Calculated properties

| Compound | Symmetry | Theory | Bulk modulus K [GPa] |
|---|---|---|---|
| RhGa2O6 | No. 58 | PET-OMat-S (machine-learned potential) | 116 |
| KLaIn2Cl6 | R3 | MACE-MPA-0 (machine-learned potential) | 12 |
| IrInS4 | No. 10 | GGA-PBEsol | 73 |
| CaY2Au2AgIn3 | No. 46 | PET-MAD-S 1.6 (machine-learned potential) | 67 |